{"formula": "Cu4InGa3O8", "sg": "C2/m", "case": "neutral Ga vacancy (site 1 of 2), 32-atom cell", "xc": "DFT-LDA", "remark": "doubtful", "total magnetic moment per cell [μB]": 3}
{"formula": "orthorhombic TiMoN", "sg": "#74", "case": "(100)-oriented surface, 4.1 Å thick film", "xc": "GGA-PBEsol", "mean distance to the closest neighbouring atom [Å]": 2.008, "film thickness (nucleus to nucleus) [Å]": 2.371, "minimum interatomic distance [Å]": 1.956}
{"formula": "K4ZnP2", "sg": "R-3m", "case": "(11-20) surface, 11.3 Å film", "xc": "HSE06@PBE", "EA [eV]": 2.00}
{"formula": "tetragonal silicon ditelluride", "sg": "#122", "case": "(110)-oriented surface, 6.7 Å thick film", "xc": "GGA-PBEsol", "E_surf [J/m^2]": 0.48}